Within r2SCAN, Ga2OF4 (P2_1/c) is found to have a magnetization M of 0.00 μB/atom.